{"compound": "clean rutile SnO2 (110) surface", "system": "ordered monolayer of the amine C12H27N (R-NH2 → RNH2*, R = dodecyl), surface density 2.33 molecules per nm², 1 in each cell", "method": "rev-vdW-DF2", "remark": "not checked against measurements; sensitive to the slab's thickness", "average reaction energy per adsorbate (uncoated surface and gas as reference, negative = favourable) [eV]": -2.88, "area-normalized reaction energy with respect to the uncoated substrate and the vapor (negative values favorable) [eV/nm²]": -6.7}
{"compound": "fluorinated anatase TiO2(001) with 4.7 terminal F per nm²", "system": "etch step *TiF + HF(g) → *TiF-F + H (on 1 O) (HF splitting its H-F bond), periodic surface cell, 1.28 nm² in area", "method": "rev-vdW-DF2//r²SCAN+rVV10", "remark": "not checked against measurements; a higher saddle may lie on the way; the saddle covers only a later part of the step", "energy barrier from the adsorbed state [eV]": 0.31, "transition-state energy relative to the separated reactants [eV]": -0.15, "overall barrier (largest rise from any state to a later one) [eV]": 0.31}
{"compound": "Si(111), with one H on each top Si atom", "system": "etch step (*Si)SiBr3 + HBr(g) → *SiH + SiBr4(g) (HBr breaking the last Si-Si back bond; once the site has reacted with 2 HBr), 1.15 nm² cell", "method": "r²SCAN+rVV10", "remark": "its k-points omit Γ, so the gap may be too wide", "calculated thin-slab bandgap (before the etch step, surface states included) [eV]": 1.49}
{"compound": "zinc-blende SiGe", "system": "Fe-on-Si substitution (FeSi), an ordered alloy, charge 0, spin 2, about C3v symmetry, nucleus: Fe with 4 Ge at 2.42 to 2.47 Å, part of the defect and with the most spin", "method": "PBEsol on HSE06 geometries", "remark": "not a gapped ground state in this method", "Voronoi atomic spin population ρ [electrons]": 3.257}
{"compound": "gaseous In(OMe)", "system": "name: methoxoindium", "method": "G0W0@ωB97X-D3(BJ)//ωB97X-D3(BJ)", "remark": "not checked against measurements", "binding energy of occupied level 2, counted from the highest, with levels of like energy grouped [eV]": 9.4, "binding energy of occupied level 3, counted from the highest, with levels of like energy grouped [eV]": 10.4, "binding energy of occupied level 4, counted from the highest, with levels of like energy grouped [eV]": 14.3, "binding energy of occupied level 5, counted from the highest, with levels of like energy grouped [eV]": 14.6, "binding energy of occupied level 6, counted from the highest, with levels of like energy grouped [eV]": 14.9, "binding energy of occupied level 7, counted from the highest, with levels of like energy grouped [eV]": 21.1}
{"compound": "InP", "system": "Re-on-In substitution (ReIn), energetically preferred configuration in each charge state", "method": "DD-r²SCAN", "relaxation volume ΔV_rel of the +1 charge state, Fermi energy at the valence band edge [Å^3]": -11.4, "V_rel (q = +1, EF = CBM) [Å^3]": 2.7, "rate of change of the formation energy with equibiaxial tensile strain in (001), charge +1, Fermi level at the top of the valence band [meV/%]": 46, "slope of defect formation energy vs. tensile strain, uniaxial stress along [110], charge +1, Fermi level at the valence band edge [meV/%]": 23}
{"compound": "bare tetragonal SrTiO3(001), TiO2-ended", "system": "ordered monolayer of the alcohol C8H18O (R-OH → RO* + H*, R = octyl, H* on a surface anion), 3.3 molecules per nm², 1 per cell", "method": "r²SCAN+rVV10 on rev-vdW-DF2 geometries", "remark": "this kind of calculation missed its lab check; such changes were mostly too negative", "coating-induced vacuum level shift without band bending [eV]": -0.57}
{"compound": "amorphous indium-gallium oxide (1:1 In:Ga)", "system": "Ga atom (bonded to 4 O at 1.82 to 1.94 Å), undefected host, quenched structure no. 8", "method": "r²SCAN with semicore states", "remark": "such values missed their lab check; a learned potential made the glass", "C_Q(⁷¹Ga) [MHz]": -16.8}
{"compound": "diamond (C)", "system": "substitutional Y impurity (YC), total magnetic moment 1 μB for q = +2 and 0 μB for q = +1", "method": "DD-r²SCAN", "remark": "may be a broken-symmetry spin state; the spin is unsure", "(2+/+) charge transition level above the VBM [eV]": 0.39, "(2+/+) charge transition level below the CBM [eV]": 5.19}
{"compound": "clean alpha-Al2O3 (1-102)", "system": "ordered monolayer of the phosphonic acid C10H6F17O3P (R-PO(OH)2 → RPO3H* + H*, R = 1H,1H,2H,2H-perfluorodecyl, H* on a surface anion), surface density 3.08 molecules per nm², 3 in each cell", "method": "BEEF-vdW on rev-vdW-DF2 geometries", "remark": "not checked against measurements; protons moved, so the layer isn't quite the equation's product", "average reaction energy per adsorbate (uncoated surface and gas as reference, negative = favourable) [eV]": -4.30}
{"compound": "O vacancy near the interface of SiO2 on polar 4H-SiC surfaces", "system": "5.2 Å into the amorphous SiO2 from interface 1, the Si face, (0001), of 4H-SiC against SiO2, total charge 0, reaction: Si-Si + NH3 → Si-NH2 + H-Si", "method": "DFT-r2SCAN", "remark": "one path at one site in one model; an end point may not be fully relaxed; not checked against measurements", "EFS relative to neutral site + NH3(g) [eV]": -1.49}
{"compound": "Ar located at the Σ7 (321)[-111] symmetrical tilt grain boundary in body-centred cubic Mo", "system": "0.93 nm² per solute atom", "method": "DFT-PBEsol", "remark": "the same calculation in r2SCAN missed its lab check", "E_seg,min (from a bulk Mo substitutional site, negative if bound) [eV]": -1.76}
{"compound": "amorphous gallium-zinc oxide (1:1 Ga:Zn)", "system": "O atom (bonded to 2 Ga and 1 Zn; 3.04 Å from the defect) at an O vacancy holding one H (charge -1; as H on metal; the missing O was bonded to 2 Ga and 1 Zn; nearest metals Ga at 1.4 Å, Ga at 2.0 Å, Zn at 2.0 Å, Ga at 3.3 Å and Ga at 3.5 Å)", "method": "HSE06 on r²SCAN geometries", "remark": "such values missed their lab check; a learned potential made the glass; metals trap two of the electrons; includes a lasting rearrangement of the glass", "oxygen-17 quadrupolar coupling C_Q [MHz]": 5.58}
{"compound": "AlN", "system": "B-N pair (B_Al–N_i), charge state +1, S = 1, approximately Cs symmetry", "method": "PBEsol on HSE06 geometries", "remark": "the ground state is unsure", "total net spin on aluminum atoms [electrons]": 0.15, "total net spin on boron atoms [electrons]": 0.06, "total net spin on nitrogen atoms [electrons]": 1.79}
{"compound": "c-BN", "system": "Ni-on-B substitution (NiB), charge +1, spin 1, about Cs symmetry, nucleus: Ni with 4 N at 1.77 Å, part of the defect and with the most spin", "method": "r²SCAN on HSE06 geometries", "remark": "not checked against measurements", "⁶¹Ni quadrupole coupling constant [MHz]": 46.1}
{"compound": "ZnSe", "system": "Al-vacancy pair (AlZn–VZn), charge -1, atom: Al with 4 Se at 2.35 to 2.43 Å, part of the defect", "method": "r²SCAN ΔSCF", "remark": "such values missed their lab check, which had only other elements", "Al 2p XPS chemical shift vs. Al on the Zn site (q = +1) [eV]": -0.80, "initial-state contribution to the Al 2p core-level shift relative to substitutional Al on the Zn site in charge state +1 [eV]": -0.81, "final-state component of the Al 2p CLS (vs. Al_Zn with q = +1) [eV]": 0.01}
{"compound": "Al(C2H5)I* → Al(C2H5)* + I* step on a θ-CuAl2(101) slab with mixed Al/Cu termination", "method": "rev-vdW-DF2", "breaking Al-I bond distance at the TS [Å]": 2.96, "imaginary frequency of the transition state (magnitude, rigid slab) [1/cm]": 23, "net atomic Bader charges summed over the adsorbate in the transition state [e]": 0.06, "change in forward activation energy on including zero-point energy [eV]": -0.01}
{"compound": "baddeleyite-type HfO2", "system": "In-Ta pair (InHf–TaHf), energetically preferred configuration in each charge state", "method": "HSEsol", "remark": "the supercell may bias an open shell's anisotropy; not checked against measurements", "rate of change of the formation energy with equibiaxial tensile strain in (001), charge -1, Fermi level at the top of the valence band [meV/%]": -14, "slope of defect formation energy vs. tensile strain, uniaxial stress along [100], charge -1, Fermi level at the valence band edge [meV/%]": -60}
{"compound": "amorphous mixed oxide of indium, gallium and zinc in the atomic proportions 2:3:1", "system": "O atom (bonded to 2 Ga and 1 Zn at 1.81 to 2.04 Å), undefected host, quenched structure no. 4", "method": "LAK on r²SCAN geometries", "remark": "such values missed their lab check; a learned potential made the glass", "oxygen-17 quadrupolar coupling C_Q [MHz]": 4.02}
{"compound": "GeSe2 (amorphous)", "system": "reaction Ge-Se + HF → Ge-F + H-Se of one molecule with one Ge-Se bond, a single typical 2.37 Å bond between the attacked Ge (bound to 4 Se) and the leaving Se (bound to 2 Ge, bond angle 98°)", "method": "PBE0-D3(BJ) on r²SCAN+rVV10 geometries", "remark": "not checked against measurements; a learned potential made the glass", "reactant complex energy with respect to the isolated molecule and the empty glass [eV]": -0.35}
{"compound": "HfO2:Gd (Pca2₁, 6.25% cation-site substitution, 1.56% of O sites vacant for charge balance)", "system": "(111) film, in-plane biaxial strain -1%, a single quasi-random Hf30Gd2O63 configuration, best (lowest) unconstrained path found for reversing P in 32 f.u.", "method": "r²SCAN+rVV10", "remark": "4f levels left out", "volume per cation site at the transition state [Å^3]": 33.79, "calculated band-gap energy (at the transition state) [eV]": 4.1}
{"compound": "β-Ga2O3", "space_group": "C2/m", "system": "Ag-on-Ga substitution (AgGa), charge +1, spin 1/2, on the Ga site with 6 O at a mean 2.00 Å, about C1 symmetry, nucleus: O with 3 Ga at 1.92 to 2.13 Å and 1 Ag at 2.04 Å, 2.7 Å from the atom with the most spin", "method": "r²SCAN on HSE06 geometries", "CQ(¹⁷O) [MHz]": -5.07, "Voronoi atomic spin population ρ [electrons]": 0.040}
{"compound": "Pt(001) top electrode / P4mm PbTiO3(001) / SrO-terminated SrRuO3(001) bottom electrode stack under short-circuit conditions", "system": "17 cation planes thick, ending in TiO2, cubic perovskite SrRuO3 and fcc Pt strained to fit the film, abrupt single-domain model, polarized away from the top interface, reached by spontaneous reversal from the opposite polarity, at the interface that the polarization points toward", "method": "r²SCAN+rVV10", "remark": "not checked against measurements; the film reconstructed here", "area-normalised count of contacts from film titanium to electrode strontium [per nm²]": 26.6, "d_min(Ti_film–Sr_electrode) [Å]": 3.44, "average Ti–Sr contact length (Ti in the film, Sr in the electrode) [Å]": 3.44, "area-normalised count of contacts from film lead to electrode strontium [per nm²]": 6.6, "d_min(Pb_film–Sr_electrode) [Å]": 4.00, "average Pb–Sr contact length (Pb in the film, Sr in the electrode) [Å]": 4.00}
{"compound": "one adsorbed C atom on an Zr(0001) substrate", "method": "r²SCAN+rVV10", "remark": "not checked against measurements; the adatom is metastable, as it's lower once it enters or rearranges the surface; the slab's magnetism may be an artefact", "ΔE_ads from the free atom (negative = exothermic) [eV]": -8.139}
{"compound": "4H-SiC", "system": "C-Mg pair (CSi–MgSi), 4H polytype, charge +1, spin 3/2, on the hexagonal site of Si and the quasi-cubic site of Si, about Cs symmetry, nucleus: Si with 4 C at 1.85 to 1.88 Å, 1.85 Å from the atom with the most spin, mean of 2 alike", "method": "r²SCAN on HSE06 geometries", "Voronoi atomic spin population ρ [electrons]": 0.014}
{"compound": "amorphous mixed oxide of indium, gallium and zinc in the atomic proportions 1:1:4", "system": "O atom (bonded to 1 In and 3 Zn; 3.00 Å from the defect) at an O vacancy holding two H (charge 0; as two H on metals; the missing O was bonded to 2 In and 2 Zn; nearest metals In at 2.0 Å, Zn at 2.1 Å, Zn at 2.2 Å, In at 2.9 Å and Ga at 3.1 Å)", "method": "DFT-r2SCAN", "remark": "not checked against measurements; a learned potential made the glass; with the core hole its sign may differ", "initial-state O 1s core-level shift (CLS) from the mean O binding energy in the defect-free film [eV]": 0.45, "initial-state O 1s core-level shift (CLS) from the same atom's binding energy in the pristine structure [eV]": 0.21}
{"compound": "CO adsorbed on the Si-terminated NiSi2(111) surface precovered with 15.6 Si atoms/nm²", "system": "slab area 1.15 × 10⁻¹⁴ cm² per cell", "method": "rev-vdW-DF2", "intra-adsorbate C–O bond length [Å]": 1.14}
{"compound": "amorphous In-Ga oxide (In:Ga = 1:5)", "system": "Ga atom (bonded to 4 O; 3.00 Å from the defect) at interstitial H (charge -1; as H on metal; nearest metals Ga at 1.6 Å, Ga at 2.3 Å, Ga at 2.4 Å, Ga at 2.8 Å and Ga at 3.0 Å)", "method": "DFT-r2SCAN", "remark": "such values missed their lab check; a learned potential made the glass; usually not the lowest form at this charge", "C_Q(⁷¹Ga) [MHz]": -20.3, "EFG asymmetry parameter η": 0.85}
{"compound": "beta-Si3N4", "system": "O-H pair (O_N–H_i), at the N site with 3 Si neighbors (average distance 1.73 Å), spin moment 0 μB in the +2 charge state and 1 μB in the +1 charge state", "method": "HISS", "remark": "one charge is never the lowest (negative U); the pair isn't bound at some charges; such values missed their lab check", "vertical photoionization energy for electron emission from charge state +1 [eV]": 4.24, "vertical luminescence energy for valence-band hole capture, initial defect charge +1 [eV]": 2.38}
{"compound": "bare Ge(100), with buckled dimers (p(2×2))", "system": "reaction MeOH → OMe* + H* (dissociative adsorption), 1.28 nm² cell", "method": "HSE06-D3(BJ)//r²SCAN+rVV10", "remark": "not checked against measurements", "adsorption energy before reaction (negative if bound) [eV]": -0.81, "ΔE_rxn from the separated reactants to the product [eV]": -1.09, "E_rxn at the most stable site found (product vs. separated reactants) [eV]": -1.31}
{"compound": "a shorted capacitor of tetragonal (P4mm) PbTiO3 (001) between VN(001) electrodes", "system": "16 cation planes thick, ending in TiO2 below and PbO above, rock-salt VN strained to fit the film, abrupt single-domain model, at the bottom electrode", "method": "RPBE on r²SCAN+rVV10 geometries", "remark": "the same calculation in r2SCAN+rVV10 missed its lab check; the electrode is strained by up to 5.3%; sensitive to spin; carriers spilled into the film in r2SCAN+rVV10, so barriers and fields reflect a pinned band edge, not the interface; electrons in the film probably pin an interface's barrier; sensitive to the k-mesh; includes any change in the interface's bonding", "ferroelectric modulation of the electron barrier height (polarisation away from minus towards the electrode) [eV]": 0.28}
{"compound": "SiO2(101) (α-cristobalite) terminated by 2.4 OH and 2.4 trimethylsilyloxy groups per nm²", "system": "band of the rock of CH3 bonded to Si (the highest in wavenumber of 3 such; one mode per cell) at the reacting site after the step O-H* + HfCl4 → O-HfCl3* + HCl, computational cell 1.6 nm² in area", "method": "rev-vdW-DF2", "remark": "not checked against measurements; one of several forms of this termination; the product may have lower forms", "IR intensity per cell from the dynamic dipole normal to the surface [km/mol]": 11}